When an O atom (bonded to 2 Ga and 1 Zn at 1.83 to 2.09 Å) in low-density a-InGaZnO₄ (ρ = 5.24 g/cm³) (pristine, quenched model 5) is calculated with HSE06 on r2SCAN geometries (remark: such values missed their lab check; a learned potential made the glass), the quadrupole coupling C_Q of ¹⁷O is 4.79 MHz.
We ran DFT (r2SCAN) on an O atom (bonded to 2 In and 2 Ga at 1.89 to 2.26 Å) in a-In-Ga-O (cation ratio In:Ga = 1:1) (pristine, quenched model 4) (remark: such values missed their lab check; a learned potential made the glass) and found that its quadrupole coupling C_Q of ¹⁷O is 2.08 MHz and its field-gradient asymmetry η is 0.34.